First-principles data

Calculations on N_O with added F near the a-SiO2/a-InGaZnO4 interface (6.5 Å into the amorphous InGaZnO4 from interface 1) with DFT-r2SCAN (remark: one site in one model; one charge is only metastable; includes a wider rearrangement of the stack; an unsure charge correction; the same calculation in HSE06 missed its lab check) yield a transition level above valence band of amorphous InGaZnO4 (+5/+4) of -2.34 eV.